interstitial O impurity in the Σ23 (5 -14 3)/(-5 -13 6) asymmetric boundary of bcc Mo, misorientation angle 40.5° (MLFF-screened site, rank 63 out of 86 counting from the most stable, areal solute concentration 0.66 atoms/nm²) was studied in r2SCAN + Landauer transport (remark: this method missed its lab check on pure metals' clean boundaries; it moved off that site as it relaxed), where its specific resistance added to the clean boundary's equals 0.085 fΩ m², its specific resistance equals 1.01 fΩ m², its mean electron reflection probability (incident from the (5 -14 3) grain) equals 55.6 %, its mean electron reflection probability (incident from the (-5 -13 6) grain) equals 54.9 % and its Landauer conductance per area equals 0.5455 ×10¹⁵ S/m².
Within r2SCAN, an O atom (bonded to 3 In at 2.10 to 2.15 Å) (the higher in coupling of 2 such) in a-InGaZnO (In:Ga:Zn = 10:1:1) (defect-free, melt-quenched sample 2) (remark: such values missed their lab check; a learned potential made the glass) is found to have a quadrupole coupling C_Q of ¹⁷O of 4.91 MHz and a field-gradient asymmetry η of 0.73.
gaseous SnClBr (name: bromochlorotin) was studied in binary-encounter-Bethe (BEB) theory on Hartree-Fock orbitals with an ωB97M-V threshold (remark: not checked against measurements), where its total electron-impact ionization cross section at 10 eV equals 0.0196 Å², its total electron-impact ionization cross section at 12 eV equals 0.592 Å², its total electron-impact ionization cross section at 15 eV equals 2.50 Å², its total electron-impact ionization cross section at 20 eV equals 5.50 Å², its total electron-impact ionization cross section at 30 eV equals 8.92 Å² and its total electron-impact ionization cross section at 50 eV equals 11.1 Å².
Within LAK on r2SCAN geometries, an H atom (neighbours In at 1.87 Å (which has 5 O), In at 2.09 Å (4 O); nearest O at 2.65 and 2.73 Å) at an O vacancy holding one H (charge 0; as H on metal; the missing O was bonded to 1 In, 1 Ga and 1 Zn; nearest metals In at 1.9 Å, Zn at 2.0 Å, Ga at 2.3 Å, In at 2.8 Å and In at 3.5 Å) in amorphous InGaZnO4 (remark: not checked against measurements; a learned potential made the glass; it may ionize in a larger cell; this form is never the stable one in HSE06) is found to have an isotropic ¹H hyperfine coupling of 109 MHz, a principal ¹H hyperfine value (smallest in size) of 103 MHz, a principal ¹H hyperfine value (middle in size) of 104 MHz and a principal ¹H hyperfine value (largest in size) of 121 MHz.
Within PBEsol ΔSCF on HSE06 geometries, an O atom (bonded to 3 Hf at 2.02 to 2.11 Å; 2.3 Å from the defect's centre; 1.2 Å into the amorphous HfO2 from the interface) at interstitial H (charge -1; 3.0 Å into the amorphous HfO2 from the interface) in a stack of non-crystalline HfO2 layer over a non-crystalline SiO2 underlayer (remark: atoms' shifts narrowly missed their lab check; one small model of the interface) is found to have a core-level O 1s binding-energy shift (relative to the mean line inside the amorphous HfO2 without the defect) of 0.01 eV, an initial-state part of the O 1s shift (relative to the mean line inside the amorphous HfO2 without the defect) of -0.10 eV and a final-state (screening) part of the O 1s shift (relative to the mean line inside the amorphous HfO2 without the defect) of 0.11 eV.
Within ωB97X-D3(BJ), the product complex of the gas-phase ligand exchange BBr3 + AlH3 → BHBr2 + AlH2Br (singlet) is found to have a B-Br distance (bond that the reaction breaks) of 4.02 Å, a B-Br Mayer bond order (bond that the reaction breaks) of 0.00, a Al-H distance (bond that the reaction breaks) of 3.33 Å, a Al-H Mayer bond order (bond that the reaction breaks) of 0.00, a B-H distance (bond that the reaction forms) of 1.19 Å and a B-H Mayer bond order (bond that the reaction forms) of 0.99.
O_i in a-In-Ga-Zn-O (In:Ga:Zn = 5:1:6) (O_a–O_b peroxo species when q = 0, r(O_a–Zn) = 2.04 Å, r(O_a–In) = 2.22 Å, r(O_b–In) = 2.36, 2.44, 2.47 Å) was studied in DD-PBE0 (remark: a learned potential made the glass; not checked against measurements, and a related check on crystals missed; a single hole may be bound too weakly; one site in one model; includes a lasting rearrangement of the glass), where its transition level below conduction band (0/-1) equals 0.60 eV, its transition level below conduction band (-1/-2) equals 1.58 eV, its transition level above valence band (0/-1) equals 2.37 eV and its transition level above valence band (-1/-2) equals 1.39 eV.
SnLa (space group Cmcm) (at the r2SCAN equilibrium geometry, lattice constants ordered c < a < b) was studied in LAK + Boltzmann transport with a constant mean free path (remark: not checked against measurements), where its transverse orbital magnetoresistance Δρ/ρ (averaged over three axes, with field times mean free path at 100 T nm) equals 0.96 %, its transverse orbital magnetoresistance Δρ/ρ (averaged over three axes, with field times mean free path at 1000 T nm) equals 37 %, its longitudinal orbital magnetoresistance Δρ/ρ (averaged over three axes, with field times mean free path at 100 T nm) equals 0.54 % and its longitudinal orbital magnetoresistance Δρ/ρ (averaged over three axes, with field times mean free path at 1000 T nm) equals 24 %.
Within optB88-vdW//rev-vdW-DF2, the reaction CNH2* → NH2* + C* on Al/Sc-terminated Al3Sc(111) (remark: the same calculation in rev-vdW-DF2 missed its lab check) is found to have an activation barrier from the adsorbed reactant of 1.17 eV.
Within HSE06, an Al atom (bonded to 5 O at 1.79 to 1.91 Å; 5.5 Å into the amorphous Al2O3 from the interface) in a stack of Al2O3 on In0.5Ga0.5As(001) with cation termination (remark: one small model of the interface; the alloy is an ordered stand-in) is found to have an intrinsic-atomic-orbital (IAO) charge of Al (ground state) of 1.31 e.
The reaction O-H* + AlMe2(OiPr) → O-AlMe(OiPr)* + CH4 (first ligand exchange) on α-cristobalite SiO2(101) with single silanols (one OH per surface Si) at 4.9 per nm² (slab model with a 1.63 nm² lateral cell) was studied in ωB97M-V//r2SCAN+rVV10 (remark: not checked against measurements), where its adsorption energy before reaction (negative if bound) equals -1.59 eV, its reaction energy (from the separated reactants to the separated products) equals -3.14 eV, its reaction energy (from the separated reactants to the adsorbed products, before desorption) equals -3.31 eV and its desorption energy of the gaseous product equals 0.17 eV.
the sixth transition state in the aqueous cleavage of the Si-N bond of Si(OSiH3)(NH2)2-NHSiH3 (a cluster model of silicon oxynitride) by HF with H3O⁺ (3 further explicit waters, etchant at 1 mol/L, its parts already together, associative path; at this point: Si-N breaks) was studied in ωB97M-V/SMD//B3LYP-D4, where its Si-N Wiberg bond order (bond to the leaving group) equals 0.10, its intrinsic atomic orbital charge on the central Si equals 1.87 e and its intrinsic atomic orbital charge on the leaving N equals -1.00 e.